Calculated properties

Task: estimate the r2SCAN meta-GGA result for GaAl5P6 (space group P3m1) (on the lattice of GaAl5As6).
Answer: directionally averaged hole effective mass (harmonic mean) 0.322 m₀